Simulation summary

With r2SCAN+rVV10, we obtain for yttrium-doped HfO2, monoclinic P21/c polymorph, 12.5% cation-site substitution, 3.12% of O sites vacant as compensation (epitaxially strained to the (111) plane of the polar phase at +2% biaxial strain, in its own lowest-energy orientation, single Hf28Y4O62 SQS) (remark: not checked against measurements) a total energy relative to the ferroelectric orthorhombic (Pca2_1) film of 11.8 meV per formula unit.